According to TASK, V_C near the interface in SiO$_2$/4H-SiC model 3, with SiO$_2$ on both polar faces (4H-SiC(0001)/SiO$_2$, Si face, interface 1, 6.4 Å inside the SiC, site coordination 4 Si) (remark: one site in one model; the same calculation in HSE06 missed its lab check) has a transition level above valence band of 4H-SiC (+2/+1) of 1.28 eV, a transition level above valence band of 4H-SiC (+1/0) of 1.33 eV, a transition level above valence band of 4H-SiC (0/-1) of 2.53 eV and a transition level above valence band of 4H-SiC (-1/-2) of 2.37 eV.